| compound | system | theory | remark | result |
|---|---|---|---|---|
| Al–N glass (50 at.% Al and 50 at.% N) | interstitial B atom, averaged over sites | HSE06 | this method missed its lab check in oxides; a learned potential made the glass; often inside a band | vertical charge transition level above the VBM, charge +1 to +2 0.01 eV; vertical transition level (+1 → +2), depth below the conduction band minimum 3.51 eV |
| Hf0.78Al0.22O1.89 glass | - | r²SCAN+rVV10 | a learned potential made the glass | material density 8.482 g/cm^3; Young's modulus of elasticity 161.700 GPa; average cation coordination 6.145; average bond distance 2.061 Å; per-atom formation energy -3.631 eV atom⁻¹ |